Computed values

With PBEsol ΔSCF on r2SCAN+rVV10 geometries, we obtain for a surface Mo atom (bonded to O and 10 Mo, and to S of the adsorbate; 1.1 Å below the adsorbate-free surface's top heavy atom) beside reacted EtSH (split into C2H5S (on Mo) and H (on Mo)) on Mo(110), with half a layer of O in threefold hollows (2×1) (coverage 0.89 per nm²) (remark: its lab check passed, but had no case like this; other products may be lower) a BE(Mo 3d5/2) relative to the Fermi edge with single-line experimental calibration of 228.05 eV and a molybdenum 3d5/2 core-electron binding energy shift (ΔCEBE) from the same level in the substrate of 0.16 eV.